DFT results

With r2SCAN with HSE06 band edges, we obtain for a magnesium substitutional on scandium (MgSc) in monoclinic ordered Sc0.25Ga0.75N in Cm, #8 (under the most favorable growth conditions for the defect) (remark: further charges may be stable) a formation energy with Fermi level at valence band top (charge +1) of 1.54 eV and a formation energy with Fermi level at valence band top (charge 0) of 1.01 eV.
With r2SCAN with HSE06 band edges, we obtain for Al on La's site in rhombohedral LaAlO3 in R-3c (in the growth that favours it most) a formation energy with Fermi level at valence band top (charge +2) of 1.87 eV, a formation energy with Fermi level at valence band top (charge 0) of 3.10 eV, a formation energy with Fermi level at valence band top (charge -1) of 8.00 eV and a formation energy with Fermi level at valence band top (charge -2) of 13.09 eV.
Calculations on a fluorine substitutional on oxygen (FO) in ZrCuSiAs-type AsLaOZn (under the most favorable growth conditions for the defect) with r2SCAN with HSE06 band edges (remark: further charges may be stable) yield a formation energy with Fermi level at valence band top (charge 0) of 0.46 eV.
With r2SCAN with HSE06 band edges, we obtain for the aluminum self-interstitial (Al_{i}) in orthorhombic ordered Ga0.2Al0.8P in Imm2, #44 (under the most favorable growth conditions for the defect) (remark: further charges may be stable) a formation energy with Fermi level at valence band top (charge +1) of 1.63 eV.
With r2SCAN with HSE06 band edges, we obtain for an aluminum substitutional on zinc (AlZn) in monoclinic ordered Mg0.125Zn0.875O in Cm, #8 (Wyckoff position 2a at (0.58, 0, 0.67), chemical potentials most favourable to the defect) (remark: further charges may be stable) a formation energy with Fermi level at valence band top (charge 0) of 0.40 eV.
Calculations on lithium on the niobium site (LiNb) in ilmenite lithium niobate (under the most favorable growth conditions for the defect) with r2SCAN with HSE06 band edges (remark: further charges may be stable) yield a formation energy with Fermi level at valence band top (charge +4) of 0.53 eV, a formation energy with Fermi level at valence band top (charge +3) of 1.21 eV, a formation energy with Fermi level at valence band top (charge +2) of 2.44 eV, a formation energy with Fermi level at valence band top (charge +1) of 3.86 eV, a formation energy with Fermi level at valence band top (charge 0) of 6.09 eV and a formation energy with Fermi level at valence band top (charge -1) of 8.19 eV.
With r2SCAN with HSE06 band edges, we obtain for a tungsten substitutional on bismuth (WBi) in monoclinic BiLaO4 in C2/c, #15 (reservoirs: phases into which the host would decompose) a formation energy with Fermi level at valence band top (charge +1) of -1.66 eV.
With r2SCAN with HSE06 band edges, we obtain for lanthanum on the barium site (LaBa) in tetragonal BaLa2O7Sc2 in P42/mnm, #136 (under the most favorable growth conditions for the defect) (remark: further charges may be stable) a formation energy with Fermi level at valence band top (charge +1) of -3.63 eV.